Calculations on the saddle point for the gas-phase WBr5 + SiCl4 → WBr4Cl + SiBrCl3 ligand-exchange reaction (doublet path) with ωB97X-D3(BJ) yield a W-Br distance (breaking bond) of 2.60 Å, a Mayer bond order (MBO) of the W–Br bond being broken of 0.61, a Si-Cl distance (breaking bond) of 2.31 Å, a Mayer bond order (MBO) of the Si–Cl bond being broken of 0.71, a bond-forming W···Cl distance of 2.49 Å and a forming-bond W-Cl Mayer BO of 0.57.